First-principles data

Within r²SCAN, the (107) surface of Sc3Rh2Au2 (space group I4/mmm) is found to have a surface energy σ of 1.45 J m-2.